Si dangling bond back-bonded to three Si atoms near the Si2N2O/Si(001) interface, 1.0 Å into the Si from interface 2, total charge 0, reaction: Si• + H2 → Si-H + H / HSE06 (remark: one path at one site in one model; an end point may not be fully relaxed; this method missed its lab check) / reaction energy at infinite separation of reactants and products 1.24 eV
reaction Ir(C2H4)2(acac)* → Ir(CH3C(O)CC(CH3)O)(C2H4)2* + H* on Ir(111) precovered with 2.5 acac per nm², 1.61 nm² cell, acac: acetylacetonate / RPBE//rev-vdW-DF2 (remark: the barrier may be far too high, as the path may not begin at the reactant's lowest pose; the reactant is unbound in this method, so this means little) / activation energy (Ea) relative to the adsorbed reactant state 4.44 eV
amorphous indium gallium zinc oxide with an atomic ratio of In:Ga:Zn = 5:1:6, O atom (neighbours Zn at 1.90 Å (which has 3 O), Zn at 2.00 Å (4 O), In at 2.05 Å (4 O); 2.77 Å from the defect) at an O vacancy with one H 2.7 Å away (charge 0; as H on metal; the missing O was bonded to 1 In and 3 Zn; the metals nearest to the vacant site are Zn at 1.9 Å, Zn at 2.0 Å, In at 2.2 Å, Zn at 2.2 Å and Zn at 3.1 Å) / r²SCAN (remark: not checked against measurements; a learned potential made the glass; it may ionize in a larger cell; this form is never the stable one in HSE06) / isotropic hyperfine interaction constant of the ¹⁷O nucleus -57.8 MHz / ¹⁷O hyperfine principal value (smallest in magnitude) -53.7 MHz / intermediate-magnitude principal value of the ¹⁷O hyperfine tensor -54.6 MHz / ¹⁷O hyperfine coupling Azz (largest-magnitude principal value) -65.1 MHz
amorphous In-Ga-O with In:Ga = 1:1, In atom (bonded to 5 O; 3.91 Å from the defect) at interstitial H (charge +1; as a hydroxyl; nearest metals Ga at 2.3 Å, Ga at 2.4 Å, Ga at 2.7 Å, Ga at 2.8 Å and In at 2.9 Å) / LAK on r2SCAN geometries (remark: such values missed their lab check, which had only other elements; a learned potential made the glass) / C_Q(¹¹⁵In) 130 MHz
otherwise H-saturated Si(110) surface, band of the rock of AsH2 bonded to Ge (mixed with the wag of AsH2 bonded to Ge; one mode per cell) at the reacting site after the step AsH3(g) → AsH2* + H* (at two bonded surface atoms (bare Ge and bare Ge)), 1.3 nm² per periodic cell / rev-vdW-DF2 (remark: not checked against measurements; the product may have lower forms) / IR intensity per cell from the dynamic dipole normal to the surface 1.7 km/mol
wurtzite zinc(II) oxide (P63mc), O-site N neighboring O-site S, charge state +2, C1 symmetry / PBEsol at r2SCAN's lattice / S–N bond length at the defect 1.709 Å
diamond-cubic germanium, S-vacancy complex, S = 1/2 center of roughly Cs symmetry in charge state +1, lattice constants from experiment / PBEsol on HSE06 geometries (remark: probably depends on the cell's size; sensitive to the k-mesh) / sum of Ge atomic spin populations 0.99 electrons / sum of S atomic spin populations 0.01 electrons
HfF4 + SiCl3 → HfF3 + SiCl3F (abstraction, gas phase) / PBE0-D3(BJ)//ωB97X-D3(BJ) (remark: the same calculation in ωB97M-V missed its lab check on transition metals' reaction enthalpies; strong spin-orbit coupling is left out) / enthalpy change of the reaction at 298 K 25.2 kJ mol⁻¹
Nb2N (niobium subnitride) (P-31m), Sn impurity, rich limits from the elemental reference phases or the onset of spontaneous vacancy formation, neglecting secondary compound phases / optB86b-vdW on r2SCAN geometries (remark: the same calculation in r2SCAN missed its lab check; this route is in doubt) / equilibrium activation energy for diffusion by the Nb vacancy mechanism, relative to its most stable site (Nb-rich limit) 5.90 eV / equilibrium activation energy Q for diffusion via Nb vacancies in the N-rich limit, measured from its lowest-energy site 4.32 eV
the reaction CH2CH* → CH2* + CH* on Al/Cu-terminated θ-CuAl2(101) / optB88-vdW//rev-vdW-DF2 (remark: not checked against measurements) / surface reaction energy ΔE, each adsorbate in its own cell 0.64 eV
pristine (010) facet of β-phase Ga2O3, etch step CH2F2(g) → CH2F (on 1 O) + F (on 2 Ga), with the surface's O-Ga formed (CH2F2 breaking its C-F bond), A_cell = 1.37 nm² / rev-vdW-DF2//r2SCAN+rVV10 (remark: not checked against measurements; the surface is metastable, as it has a lower form) / pre-reaction adsorption energy (negative = favorable) -0.62 eV / product energy minus the sum of the isolated reactant energies -2.11 eV
Co (cobalt metal) (P63/mmc), F interstitial, ferromagnetic, lowest-energy site, F from HF, releasing H2 / PBEsol on rescaled RPBE geometries (remark: not checked against measurements) / heat of solution without zero-point correction 4.64 eV / heat of solution with the ZPE correction calculated in RPBE 4.59 eV
C (Fd-3m), Be on C's site next to N on C's site, charge 0, spin 1/2, about Cs symmetry, nucleus: Be with 1 N at 1.62 Å and 3 C at 1.64 to 1.77 Å, part of the defect, 1.77 Å from the atom with the most spin / r2SCAN on HSE06 geometries / ⁹Be isotropic hyperfine interaction constant a 3.32 MHz / dipolar hyperfine coupling constant T of ⁹Be (A∥ = a_iso + 2T) -3.32 MHz / e²qQ/h (⁹Be) -1.34 MHz / net spin within the atom's Voronoi cell 0.100 electrons
interstitial C at the coincidence interface of B20 CoSi(001) with TiN(001), interfacial solute density of one atom per 0.77 nm², 4:9 surface cells in coincidence at 0°, TiN side strained by -2.4% and -2.4% / RPBE (remark: the same calculation in r2SCAN missed its lab check; an idealized interface, with no sites tried inside the TiN; the interface was relaxed in a higher electronic state; the host has moments that may be an artifact) / Rice-Wang strengthening energy per solute atom (positive = strengthening, negative = embrittling), solute remaining on the CoSi surface 0.35 eV
zinc-blende SiGe, Ge-site P neighboring Si-site P, ordered alloy, q = 0, C3v / r²SCAN / mean distance from P to 3 Si neighbours for the defect's P nearest to Si, 64-site cell, one k-point 2.261 Å / mean distance from P to 3 Ge neighbours for the defect's P nearest to Ge, 64-site cell, one k-point 2.354 Å / total spin moment m_spin 0 μB
wurtzite AlN (P63mc), Ge on Al's site next to Sc on Al's site, charge 0, spin 1/2, about C1 symmetry, nucleus: Sc with 4 N at 2.05 to 2.10 Å, part of the defect, 2.86 Å from the atom with the most spin / HSE06 (remark: this charge is never the stable one) / net spin within the atom's Voronoi cell 0.203 electrons / Ns↑ − Ns↓ in the atom's PAW sphere 0.005 electrons / p-orbital spin population in the atom's PAW sphere 0.020 electrons / integrated d spin density inside the atomic PAW sphere 0.126 electrons
V_O in a-In-Ga-Zn-O (In:Ga:Zn = 3:2:1), mean value over samples / HSE06 + transition-state theory with r2SCAN prefactors (remark: a learned potential made the glass; not checked against measurements) / log10 of the defect diffusion coefficient in cm²/s for charge state +2 at 100 °C -19.8
clean monoclinic ZrO2(-111) surface, N atom (bonded to 2 C and Sn, and to Zr of the surface; one of 2 alike) of intact adsorbed Sn(NMe2)4, θ = 0.75 nm⁻² / PBEsol ΔSCF on r2SCAN+rVV10 geometries (remark: its lab check passed, but had no case like this) / N 1s binding energy (referenced to the vacuum level of the adsorbate-free surface, calibrated to one measured line) 403.15 eV
InP (indium(III) phosphide) (F-43m), aluminum on the indium sublattice at the P-core 90° Shockley partial dislocation, Burgers vector 1/6⟨112⟩, line along ⟨110⟩, glide plane (111), core structure: glide set, with the double-period reconstruction, one defect per 16.7 Å of line / HSE06 on r2SCAN geometries (remark: the same calculation in r2SCAN missed its lab check in Si) / defect–dislocation binding energy at EF = EV + 0.55 eV, positive for attraction 0.20 eV / defect–dislocation binding energy at EF = EV + 1.35 eV, positive for attraction 0.20 eV
IrSi (iridium monosilicide) (Pnma), Si-site Fe, rich limits from the elemental reference phases or the onset of spontaneous vacancy formation, neglecting secondary compound phases / optB86b-vdW on r2SCAN geometries (remark: not checked against measurements) / Fe impurity formation energy in the Ir-rich limit, referenced to bulk Fe 1.22 eV / Fe impurity formation energy in the Si-rich limit, referenced to bulk Fe 2.52 eV
bare C54-TiSi2(001), C atom (bonded to 2 F and 2 C; one of 4 alike) of intact adsorbed octafluorocyclobutane, coverage 0.64 per nm² / r2SCAN ΔSCF on r2SCAN+rVV10 geometries (remark: not checked against measurements; the thin slab distorts; the surface is metastable, as it has a lower form; at best metastable, as a reacted form is lower) / core-level C 1s binding-energy shift (relative to C bonded to 2 F and 2 C in gaseous C4F8, after adding the adsorbate-free surface's work function) -2.43 eV / initial-state part of the C 1s shift (relative to C bonded to 2 F and 2 C in gaseous C4F8, after adding the adsorbate-free surface's work function) 0.39 eV / final-state (screening) part of the C 1s shift (relative to C bonded to 2 F and 2 C in gaseous C4F8, after adding the adsorbate-free surface's work function) -2.82 eV
one extra Ag atom in carbon-doped silicon oxide (SiCOH) with a 1:3 methyl-to-Si ratio, average of the lowest-energy sites of the cells / r²SCAN (remark: not checked against measurements; the glass is a bond-switching model; inside a band) / (+2/+1) charge transition level above the VBM -0.66 eV
Zn ad-cluster of 2 atoms on Cu(100), most stable of the structures adsorbed flat / r2SCAN+rVV10 / shortest Zn-Zn bond length in the cluster 2.59 Å / nearest-neighbor distance to a surface Cu atom 2.43 Å / Q_Bader of the cluster 0.26 e / Hirshfeld net spin population N↑ − N↓ of the cluster 0.0 μB / cluster adhesion energy referenced to the unrelaxed gas-phase cluster in its supported shape (positive means bound) 3.60 eV
hydroxylated alpha-phase Al2O3 (1-102) carrying terminal OH at 4.1 nm⁻² and bridging OH at 4.1 nm⁻², ordered monolayer of the aminosilane C14H16F17NSi (O-H* + R-SiMe2(NMe2) → O-SiMe2R* + HNMe2, R = 1H,1H,2H,2H-perfluorodecyl), grafting density 2.05 molecules/nm², 1 per simulation cell / BEEF-vdW on rev-vdW-DF2 geometries (remark: this kind of calculation missed its lab check; such changes were mostly too negative) / surface-dipole contribution to the work function change on coating (vacuum-level step, no band bending) 0.51 eV
interstitial N2 molecule in 3:1:1 amorphous In-Ga-Zn oxide (ratio In:Ga:Zn) / HSE06 (remark: a learned potential made the glass; not checked against measurements; a lower hop is often missed; one hop doesn't show how mobile it is) / standard deviation of the lowest single-hop N2 migration barrier over void-adjacent sites in charge state 0 0.74 eV
isolated slab with 6 metal-atom layers built from bulk P21/c HfO2 in the (001) orientation, 2×1 cell with bare faces: 1 Zr substituted for Hf, 53 Å² cell, dopant layer = 2nd cation layer from the surface / one-shot HSE06 on r2SCAN+rVV10 orbitals and geometries (remark: not checked against measurements) / solution energy (taking up monoclinic ZrO2 and giving off monoclinic HfO2) -0.010 eV per Zr
the reaction O2* → 2 O* on Ru(0001) precovered with 5.9 CO per nm², 1.02 nm² cell / optB88-vdW//rev-vdW-DF2 (remark: the same calculation in rev-vdW-DF2 missed its lab check on clean surfaces' barriers; an adsorbed state may be short-lived; no saddle, as the path falls straight to the products) / activation energy along the proposed path, from the adsorbed reactant 0.07 eV
dried amorphous SiO2, with strained, exposed Si and 1.4 free OH per nm², reaction O-H* + WF6 → O-WF5* + HF (first ligand exchange), A_cell = 1.45 nm² / transition-state theory on r2SCAN+rVV10 (remark: this method missed its lab check on barriers; may bind too strongly, as part of the slab is held; one patch of a glass that a learned potential made) / log10 of the first-order rate constant in s⁻¹ for barrier crossing from the adsorbed state at 100 °C 2.5 / log10 of the first-order rate constant in s⁻¹ for barrier crossing from the adsorbed state at 200 °C 4.4 / log10 of the first-order rate constant in s⁻¹ for barrier crossing from the adsorbed state at 300 °C 5.7 / log10 of the first-order rate constant in s⁻¹ for barrier crossing from the adsorbed state at 400 °C 6.6
4H-SiC (P63mc), C on Si's site next to P on Si's site, 4H polytype, charge 0, spin 1/2, on the quasi-cubic site of Si and the quasi-cubic site of Si, about C1 symmetry, nucleus: C with 3 C at 1.56 to 1.57 Å, part of the defect and with the most spin / DD-PBE0 on HSE06 geometries (remark: this charge is never the stable one) / ¹³C isotropic hyperfine parameter a_iso 111 MHz / ¹³C anisotropic hyperfine parameter b (A∥ = a + 2b) 57.1 MHz / net spin within the atom's Voronoi cell 0.531 electrons
5 layers of GaSe stacked AbbA CaaC AbbA CaaC AbbA (anion sites in capitals), stacking listed bottom to top, anions in uppercase / optB86b-vdW (remark: not checked against measurements; sensitive to the choice of valence shells) / binding energy per interface between layers 18.74 meV/Å^2
formation of [SiH2(OH)(OBH3)]⁻ and H2SO4 from [SiH2(OH)(BH3)]⁻ and S(O)2(OH)(OOH) in aqueous solution, 1 molar in pure water, molecules treated as undissociated, explicit solvent omitted / PBE0-D3(BJ)/SMD//B3LYP-D4 (remark: checked against only a few measurements) / ΔG_rxn at 25 °C -479.6 kJ mol⁻¹
GaP (gallium(III) phosphide) (F-43m), interstitial lithium at the 30° Shockley partial with an phosphorus core, Burgers vector 1/6⟨112⟩, line along ⟨110⟩, glide plane (111), core structure: glide set, with its core atoms paired along the line, one defect per 15.4 Å of line / r²SCAN / nearest-neighbour distance of Li in the bulk, charge state +1 2.39 Å / net charge on the lithium atom from Löwdin population analysis, for the bulk defect with total charge +1 0.77 e